First-principles data

free pair of neutral krypton and antimony atoms, lowest electronic state identified by scalar-relativistic r2SCAN -> relative energy E_rel of the second-lowest vs. the lowest electronic configuration found at 0.7 Å 0.10 eV, relative energy E_rel of the second-lowest vs. the lowest electronic configuration found at 0.8 Å 0.80 eV, relative energy E_rel of the second-lowest vs. the lowest electronic configuration found at 2.4 Å 0.49 eV, relative energy E_rel of the second-lowest vs. the lowest electronic configuration found at 2.6 Å 0.16 eV, relative energy E_rel of the second-lowest vs. the lowest electronic configuration found at 2.8 Å 0.65 eV
an isolated pair of neutral B and Zn atoms, lowest electronic state found by scalar-relativistic r2SCAN -> relative energy E_rel of the second-lowest vs. the lowest electronic configuration found at 2 Å 0.87 eV
an isolated pair of neutral Sc and W atoms, lowest electronic state found by scalar-relativistic r2SCAN -> relative energy E_rel of the second-lowest vs. the lowest electronic configuration found at 1.8 Å 0.59 eV, relative energy E_rel of the second-lowest vs. the lowest electronic configuration found at 2 Å 0.63 eV
free pair of neutral gallium and strontium atoms, lowest electronic state identified by scalar-relativistic r2SCAN -> relative energy E_rel of the second-lowest vs. the lowest electronic configuration found at 2.2 Å 0.89 eV, relative energy E_rel of the second-lowest vs. the lowest electronic configuration found at 2.6 Å 0.57 eV